orthorhombic In4AlP4Sb (Imm2, orthorhombic), ε_[010] = +1.5%, uniaxial | r2SCAN+rVV10 | mean atomic volume 26.1 Å³ per atom
monoclinic HfZr5Ga3N3 (Cm, monoclinic) | r²SCAN | heat of formation -1.24 eV/atom
orthorhombic MnCo (Pmma, orthorhombic), biaxially strained by -0.5% in the (001) plane | r²SCAN | wavenumber of the lowest-lying optical phonon at the Brillouin zone centre (negative if imaginary) 158.2 cm⁻¹
GeSi7 (Cm), -0.8% biaxial strain in the (001) plane | GFN1-xTB (tight binding) | theoretical smallest direct gap 0.740 eV
cubic CsRbV2N4 (F-43m, cubic), ε_[110] = +2%, uniaxial | r²SCAN | strain energy 2.790 meV atom⁻¹ | uniaxial stress (tension positive) 2.542 GPa
monoclinic Hf3ZrSe8 (P2/m, monoclinic) | HSE | mean atomic volume 25.1 Å³ per atom
cubic K2Pb2O3 (I2_13, cubic) | vdW-DF3-opt2 | theoretical E_gap 1.58 eV
monoclinic MgCu2In2S5 (Cm, monoclinic), biaxially strained by +1.5% in the (010) plane | r2SCAN+D4 | mean atomic volume 21.7 Å³ per atom
trigonal Mg3Cd3Se2Te4 (P3m1, trigonal) | MACE-MPA-0 (machine-learned potential) | elastic stiffness constant C44 10.59 GPa | polycrystalline Poisson's ratio ν (Hill average) 0.345 | polycrystalline longitudinal sound velocity 3.400 km s⁻¹ | transverse acoustic velocity v_T in polycrystalline form 1.653 km s⁻¹ | elastic Debye temperature θ_D 171.9 K
cubic CaPdF6 (Fm-3m, cubic) | DD-RSH-CAM | theoretical smallest direct gap 8.961 eV
trigonal SrZnCdF6 (P312, trigonal), biaxially strained by -1% in the (0001) plane | mBEEF | mean atomic volume 15.7 Å³ per atom
NaAlS2 (P-3m1) | RS-DDH | theoretical smallest direct gap 4.586 eV